First-principles data

monoclinic ScSrKSi2O7 in No. 14 by DFT-r2SCAN -> gap slope with pressure 52.9 meV/GPa, calculated gap slope with log volume -5.14 eV, calculated least direct gap slope with log volume -5.14 eV, hydrostatic bulk modulus 97.2 GPa
Sr2Pd3AuGe4 in P-4m2 by DFT-r2SCAN -> shear modulus 30.5 GPa, Young's modulus 82.4 GPa, Poisson ratio 0.35, density 8.09 g/cm³, hydrostatic bulk modulus 90.7 GPa, universal anisotropy index 0.76
rhombohedral PuY3Rb3O8 in No. 166 by DFT-r2SCAN -> mean electron mass 7.50 m_e
La2SnBi4 in I4/mmm by r²SCAN+rVV10 -> nearest neighbours (La–Bi) 3.41 Å, nearest neighbours (Sn–Bi) 3.41 Å
trigonal CuAgBaF6 in No. 149 by DFT-r2SCAN -> electron mass (in the ab plane) 4.0 m_e, electron mass (along c) 9.1 m_e
Sr5Mg4In in P4/mmm by DFT-r2SCAN -> mean Bader basin volume (Sr) 24.9 Å³, mean Bader basin volume (Mg) 47.0 Å³, mean Bader basin volume (In) 49.2 Å³
hexagonal ReSr3H7 in No. 194 by r²SCAN + SOC -> valence spin splitting 0.00 meV, valence spin splitting coefficient α 0.00 eV Å, conduction spin splitting 0.00 meV, conduction spin splitting coefficient α 0.00 eV Å
monoclinic NH4BeF3 (ammonium trifluoroberyllate) in No. 14 by DFT-HSE06 -> calculated band gap 9.2 eV
tetragonal Al2Au2Sc in No. 139 by DFT-r2SCAN -> width of hyperbolic range 0.00 eV, mean interband ε2 from 800 to 2500 nm 23
orthorhombic AlBa2Ge in No. 38 by DFT-r2SCAN -> field gradient Vzz (Al) 1.48 ×10²¹ V/m², field gradient's asymmetry (Al) 0.69, quadrupole coupling size (Al) 5.25 MHz, highest NQR line (Al) 1.46 MHz, field gradient Vzz (Ge) -3.11 ×10²¹ V/m², field gradient's asymmetry (Ge) 0.68
monoclinic Tl2Ta2HP7O24 in No. 11 by DFT-r2SCAN -> quadrupole coupling size (H) 0.210 MHz, highest NQR line (H) 0.161 MHz
Chevrel-phase Mo6TbS8 by DFT-r2SCAN -> bulk modulus 96 GPa